{"compound": "β-Si₃N₄", "system": "Hf_Si-Vac_N, N site, CN = 3 (Si), d_avg = 1.73 Å, M = 0 μB (q = +3), 1 μB (q = +2), metastable at q = +2", "method": "r²SCAN", "remark": "one charge is never the lowest (negative U); one charge would lose its carrier to a band", "configuration coordinate displacement ΔQ for the +3/+2 transition [amu^½ Å]": 4.27, "peak atomic displacement for the +3/+2 charge-state pair [Å]": 0.69}
{"compound": "zircon-type HfSiO₄", "system": "F_O-Y_Hf, charge +1, spin 1/2, about Cs symmetry, nucleus: Y with 7 O at 2.16 to 2.45 Å and 1 F at 2.30 Å, part of the defect, 2.45 Å from the atom with the most spin", "method": "DD-PBE0 on HSE06 geometries", "remark": "the isotropic part lacks core polarization", "isotropic hyperfine constant a of yttrium-89 [MHz]": 3.02, "Y-89 axial HFCC b (A∥ = a_iso + 2b) [MHz]": 0.06}
{"compound": "uncovered (110) face of tungsten", "system": "surface W atom (bonded to 10 W, and to Cl of the adsorbate; level with the adsorbate-free surface's top heavy atom; one of 3 alike) beside intact adsorbed SiCl4, adsorption density 0.88 nm⁻²", "method": "r2SCAN ΔSCF on r2SCAN+rVV10 geometries", "remark": "its lab check passed, but had no case like this; at best metastable, as a reacted form is lower", "W 4f7/2 core-level binding energy relative to EF (calibrated against one experimental peak) [eV]": 31.20, "EB(W 4f7/2) − EB(substrate W 4f7/2) [eV]": -0.19, "W 4f7/2 initial-state shift vs. the substrate line [eV]": -0.01, "screening component of the substrate-referenced tungsten 4f7/2 binding-energy shift [eV]": -0.18}
{"compound": "α-AlF₃ (01-12) surface with one additional AlF₃ unit on it", "system": "ligand transfer F* + TiCl4 → Cl* + TiFCl3, which hands Cl to the added Al atom (originally bonded to 5 F; already with 2 Cl in place of as many F), surface unit cell of 1.92 nm²", "method": "r2SCAN+rVV10", "remark": "not checked against measurements; other bonds change too; the product has a lower form", "reaction energy at infinite separation of both reactants and products [eV]": 0.93, "product desorption energy [eV]": 2.16}
{"compound": "rhombohedral Bi₂Se₃", "space_group": "R-3m", "system": "point defect F_Se, 6c Wyckoff site, 3 Bi neighbors, mean distance 2.85 Å", "method": "HSE06 + a hydrogenic model with r2SCAN's band mass", "remark": "spin-orbit coupling matters here, and is left out; this method missed its lab check", "donor level (+/0) above Ev [eV]": 0.84, "donor level (+/0) below Ec [eV]": 0.00}
{"compound": "the aqueous oxidation of the Si-H bond of Si(SiH3)F2-H (a cluster model of silicon) by H2O2 with NH3", "system": "3 further explicit waters, etchant at 1 mol/L, its parts already together, multistep oxidation", "method": "r2SCAN-D4/SMD//B3LYP-D4", "remark": "this method missed its lab check; the change with temperature is unreliable", "log₁₀(k_TST/s⁻¹) per bond (80 °C, [preassociated etchant] = 1 M)": 6.1}
{"compound": "H₂O* on Hf/N-terminated HfN(100)", "method": "detailed balance with unit sticking on RPBE//rev-vdW-DF2", "remark": "the same calculation in rev-vdW-DF2 missed its lab check on binding energies", "log10(k_des/s⁻¹) at 200 °C": 11.8, "log10(k_des/s⁻¹) at 300 °C": 12.3, "log10(k_des/s⁻¹) at 400 °C": 12.6}
{"compound": "reaction Ru(Me-amd)2(CO)2* → Ru(Me-amd)2(CO)* + CO* on Ru(10-15) precovered with 5.9 CH3 per nm²", "system": "1.69 nm² cell, Me-amd: N,N'-dimethylacetamidinate", "method": "rev-vdW-DF2", "remark": "this method missed its lab check on clean surfaces' barriers; the layer rearranges into a higher form than its reference, and a lower one may exist; the saddle has no imaginary mode on a rigid slab; the search may have missed a lower arrangement of the layer", "forward barrier Ea,fwd, referenced to the adsorbed reactant [eV]": 0.42}
{"compound": "the reaction AlI4* → AlI3* + I* on Al-terminated Al3Ti(110)", "method": "optB88-vdW//rev-vdW-DF2", "remark": "this method puts whole depositions too far uphill; a pose with a barely broken bond is lower", "reaction energy with each species adsorbed separately [eV]": -0.92}
{"compound": "CH₃CH(CH₃)CH(CH₃)CH₃* on Al/Ru-terminated RuAl(110)", "method": "rev-vdW-DF2", "longest C-C bond length in the adsorbate [Å]": 1.55, "C-H bond length of the adsorbed species [Å]": 1.15}
{"compound": "gaseous Fe(C2H4)(CO)3", "system": "name: tricarbonyl(ethylene)iron", "method": "binary-encounter-Bethe (BEB) theory on G0W0 levels//ωB97X-D3(BJ)", "remark": "not checked against measurements; a ground state's spin is unsure", "electron-impact TICS at 8 eV [Å²]": 0.0720, "electron-impact TICS at 10 eV [Å²]": 0.622, "electron-impact TICS at 12 eV [Å²]": 1.26, "electron-impact TICS at 15 eV [Å²]": 2.39, "electron-impact TICS at 20 eV [Å²]": 5.78, "electron-impact TICS at 30 eV [Å²]": 11.5}
{"compound": "decomposition of surface-bound BHCl₂ to surface-bound BCl₂ and hydrogen adatom on Rh(100)", "method": "r2SCAN+rVV10//rev-vdW-DF2", "remark": "not checked against measurements", "reaction energy with each species adsorbed separately [eV]": -0.31}
{"compound": "IrAl", "space_group": "Pm-3m", "system": "Mn diffusion via vacancies, replacing iridium, with an iridium-site vacancy as its partner", "method": "PBEsol on r2SCAN geometries", "remark": "the same calculation in r2SCAN missed its lab check; may not be converged with the cell's size; an upper bound", "extrinsic diffusion activation energy (fixed vacancy concentration) [eV]": 4.84}
{"compound": "GaAs", "system": "point defect Mo_Ga, minimum-energy configuration at every charge state", "method": "HSE06", "remark": "the spin is unsure; a charge isn't stable at this strain", "CTL (0/-1) referenced to the valence band edge, cell volume changed hydrostatically by +1.5% [eV]": 1.243, "defect level (0/-1) above Ev with +2% biaxial strain in the (001) plane, in the energetically preferred orientation [eV]": 1.126, "(0/-1) charge transition level above the VBM at +1% strain under uniaxial stress along [110], most favorable defect orientation [eV]": 1.212}
{"compound": "a-GaZnO (Ga:Zn = 5:1)", "system": "Zn atom (bonded to 4 O; 2.91 Å from the defect) at interstitial H (charge -1; as a hydroxyl; nearest metals Zn at 2.5 Å, Ga at 2.5 Å, Ga at 2.6 Å, Ga at 2.6 Å and Ga at 2.8 Å)", "method": "HSE06 on r2SCAN geometries", "remark": "such values missed their lab check; a learned potential made the glass; metals trap two of the electrons", "C_Q (e²qQ/h) of ⁶⁷Zn [MHz]": -49.1}
{"compound": "reaction Ni(iPr-amd)2* → Ni(CH3CH(CH3)NC(CH2)NCH(CH3)CH3)(iPr-amd)* + H* on Ni/Si-terminated NiSi(111) precovered with 3.9 I per nm²", "system": "1.54 nm² cell, iPr-amd: N,N'-diisopropylacetamidinate", "method": "optB88-vdW//rev-vdW-DF2", "remark": "the same calculation in rev-vdW-DF2 missed its lab check on clean surfaces' barriers; the barrier may be too high, as the path starts above the reactants' lowest state; it binds differently on the clean surface", "transition-state destabilization relative to the clean surface, both energies referenced to the gas (positive = less stable) [eV]": 2.60}
{"compound": "C", "space_group": "Fd-3m", "system": "point defect Ca_C, charge state +2, 2 unpaired electrons, free-carrier scattering neglected, defect concentration 1 × 10²⁰ cm⁻³", "method": "HSE06 (partly with r2SCAN force constants) + T-matrix and Boltzmann transport", "remark": "the same calculation in r2SCAN missed its lab check on dopants that give free carriers; leaves out scattering by the defect's spin or reorientation; may not be converged in the phonon mesh; rough, as its spin state depends on the k-points", "phonon thermal conductivity at 300 K with the defect's mass mismatch but unchanged force constants [W m⁻¹ K⁻¹]": 911, "κ_lat at 300 K with the defect modeled as a pure force-constant perturbation [W m⁻¹ K⁻¹]": 535}
{"compound": "clean InP(110)", "system": "etch step *PH + HCl(g) → Cl (on 1 In) + *PH-H (HCl splitting its H-Cl bond; once the site has reacted with 1 HCl), 1.47 nm² supercell", "method": "r2SCAN+rVV10", "remark": "not checked against measurements", "energy of adsorption before reaction (negative = favourable) [eV]": -0.89, "reaction energy from separated reactants to product [eV]": -0.56}
{"compound": "gas-phase dissociative ionization e⁻ + PtF(acac) → Pt(acac) + F⁺ + 2 e⁻", "system": "acac: acetylacetonato", "method": "ωB97M-V//ωB97X-D3(BJ)", "remark": "not checked against measurements", "thermochemical threshold Eth(0 K) [eV]": 21.84}
{"compound": "low-cristobalite SiO₂ (101) facet carrying trimethylsilyloxy groups at 2.4/nm² and OH at 2.4/nm²", "system": "C atom (in a molecule with no bond to the surface; bonded to 4 C; one of 2 alike) of intact adsorbed 2,2,6,6-tetramethyl-3,5-heptanedione (enol), adsorption density 0.61 nm⁻²", "method": "r2SCAN ΔSCF on r2SCAN+rVV10 geometries", "remark": "not checked against measurements; one of several forms of this termination", "core-level C 1s binding-energy shift (relative to C bonded to 4 C in gaseous Hthd, a mean over 2 such atoms) [eV]": -0.36, "initial-state part of the C 1s shift (relative to C bonded to 4 C in gaseous Hthd, a mean over 2 such atoms) [eV]": 0.35, "final-state (screening) part of the C 1s shift (relative to C bonded to 4 C in gaseous Hthd, a mean over 2 such atoms) [eV]": -0.71}
{"compound": "diamond cubic Si", "space_group": "Fd-3m", "system": "Ga on Si's site next to interstitial Co, charge 0, spin 1, about C3v symmetry, nucleus: Si with 4 Si at 2.36 to 2.39 Å and 1 Co at 2.75 Å, 2.75 Å from the atom with the most spin, mean of 3 alike", "method": "PBEsol on HSE06 geometries", "Voronoi atomic spin population ρ [electrons]": 0.005}
{"compound": "low-density amorphous structure of InGaZnO₄ at 5.53 grams per cubic centimetre", "system": "O atom (neighbours Ga at 1.88 Å (which has 4 O), Ga at 1.91 Å (4 O), Zn at 2.06 Å (4 O), Zn at 2.40 Å (4 O); 2.29 Å from the defect) at an O vacancy (charge 0; the missing O was bonded to 1 In, 1 Ga and 1 Zn; nearest metals Zn at 2.2 Å, In at 2.2 Å, Ga at 2.6 Å, Zn at 3.2 Å and Zn at 3.3 Å), broadening of 1 eV, energy axis shifted so the ZnO peak matches experiment", "method": "LAK with a full core hole on r2SCAN geometries", "remark": "not checked against measurements; a learned potential made the glass; it may ionize in a larger cell", "O K-edge absorption cross section at the 1st of 2 peaks [Mb]": 1.47, "absolute height of the 2nd of 2 peaks in the oxygen K-edge absorption spectrum [Mb]": 0.38}
{"compound": "gaseous Cu(OiPr)", "system": "name: isopropoxocopper", "method": "binary-encounter-Bethe (BEB) theory on G0W0 levels//ωB97X-D3(BJ)", "remark": "not checked against measurements", "Maxwell-averaged electron ionisation rate coefficient ⟨σv⟩ at Te = 2 eV [m³/s]": 4.4e-16, "Maxwell-averaged electron ionisation rate coefficient ⟨σv⟩ at Te = 3 eV [m³/s]": 3.2e-15, "Maxwell-averaged electron ionisation rate coefficient ⟨σv⟩ at Te = 5 eV [m³/s]": 1.9e-14, "Maxwell-averaged electron ionisation rate coefficient ⟨σv⟩ at Te = 10 eV [m³/s]": 9.8e-14}
{"compound": "defect complex of an oxygen vacancy and an added nitrogen atom near the a-Al₂O₃/a-InGaZnO₄ heterointerface", "system": "in the amorphous Al₂O₃, 5.1 Å away from interface 2", "method": "r²SCAN", "remark": "one site in one model; includes a wider rearrangement of the stack; a lower structure may be missing; the defect moves or rebonds away from this site; a nearby site is lower; a lower state of another sort isn't counted; an unsure charge correction; not checked against measurements", "E_bind of N (isolated-atom reference, positive = stable against loss of the atom), EF at mid-gap of amorphous InGaZnO₄ [eV]": 2.97}